Calculated properties

single gas-phase pair of neutral Mg and Zr atoms, zero of energy at infinitely separated atoms, lowest electronic state obtained | scalar-relativistic Hartree-Fock (remark: not checked against measurements) | pair potential V(r) at r = 1.8 Å 6.736 eV | pair potential V(r) at r = 2 Å 3.664 eV | pair potential V(r) at r = 2.2 Å 2.009 eV | pair potential V(r) at r = 2.4 Å 1.009 eV | pair potential V(r) at r = 2.6 Å 0.429 eV
an isolated pair of neutral N and Mo atoms, lowest electronic state found, relative to the separate atoms | scalar-relativistic r2SCAN (remark: not checked against measurements) | pair potential V(r) at r = 0.15 Å 9687.2 eV | pair potential V(r) at r = 0.2 Å 5701.8 eV | pair potential V(r) at r = 0.25 Å 3624.8 eV | pair potential V(r) at r = 0.3 Å 2381.4 eV | pair potential V(r) at r = 0.35 Å 1618.0 eV | pair potential V(r) at r = 0.4 Å 1136.8 eV